{"formula": "bcc Mo", "case": "F diffusing interstitially, path: the lowest for long-range travel", "xc": "DFT (PBEsol)", "remark": "this method missed its lab check", "lowest eigenvalue of the saddle-point elastic dipole tensor relative to the orientation-averaged ground state (positive for lattice expansion) [eV]": -6.4, "second-largest eigenvalue of the migration dipole tensor P_sad − ⟨Pgs⟩, ground state averaged over its orientations, positive sign for dilation [eV]": 1.2, "highest principal value of the activation elastic dipole tensor (saddle point minus orientation-averaged ground state, positive for expansion) [eV]": 5.5}